Task: estimate the GGA-PBEsol result for L12 FePd₃ in Pm-3m, no. 221 (at 7.5 GPa).
Answer: wavenumber of the lowest-lying optical phonon at the Brillouin zone centre (negative if imaginary) 147.3 cm-1

Task: estimate the r²SCAN result for chalcostibite CuSbS₂ (-2.4% biaxial strain in the (001) plane, other dimensions held).
Answer: wavenumber of the lowest-lying optical phonon at the Brillouin zone centre (negative if imaginary) 32.16 cm-1

Q: What does GGA-PBEsol give for Cl6 Rb2 Se1 in Fm-3m, no. 225?
A: The wavenumber of the lowest-lying optical phonon at the Brillouin zone centre (negative if imaginary) is 38.07 cm-1.

Task: estimate the r2SCAN+D3(BJ) result for 2H-TaS₂ (+3% biaxial strain in the (0001) plane, other dimensions held).
Answer: wavenumber of the lowest-lying optical phonon at the Brillouin zone centre (negative if imaginary) 23.74 cm-1

Task: estimate the GGA-PBEsol result for V6PdSb in Pm-3.
Answer: wavenumber of the lowest-lying optical phonon at the Brillouin zone centre (negative if imaginary) 112.3 cm-1

Task: estimate the r²SCAN result for H1 K1 Rb2 Te1 in P4/mmm, no. 123 (+1% uniaxial strain along [100]).
Answer: wavenumber of the lowest-lying optical phonon at the Brillouin zone centre (negative if imaginary) 39.28 cm-1, ⟨ε_∞⟩ 3.566 and long-wavelength index of refraction (isotropic average) 1.888

Q: What does HSE give for Se1 Ti2 in P6₃/mmc, no. 194 (-3.6% biaxial strain in the (0001) plane)?
A: The wavenumber of the lowest-lying optical phonon at the Brillouin zone centre (negative if imaginary) is 105.0 cm-1.

Q: What does rVV10 give for S3 Se1 V1 W1 in P3m1, no. 156?
A: The wavenumber of the lowest-lying optical phonon at the Brillouin zone centre (negative if imaginary) is 24.02 cm-1.